First-principles data

[r²SCAN+rVV10] SiSe2(110)/tetragonal PbTiO3(100) interface: interface separation energy = 0.288 J/m^2, d_min (film–substrate) = 2.88 Å, interface dipole = -0.320 eV
[r²SCAN+rVV10] I4/mcm Ni2B(101) on P63mc ZnO(10-10) (remark: this method failed a lab check: work of separation): interface separation energy = 2.08 J/m^2